Q: What does DFT (r2SCAN) give for monoclinic Ac2O6RhZn in P2_1/c, No. 14?
A: The hole mass 9° off the ab-plane normal is 4.1 m_0, the mh* along b is 8.1 m_0 and the mh* (9° from a) is 13 m_0.

Q: What does DFT (r2SCAN) give for tetragonal ClInO4Sb2 in P4/mmm, No. 123?
A: The effective mass of holes in the a–b plane is 0.70 m_0 and the hole mass parallel to the c-axis is 1.1 m_0.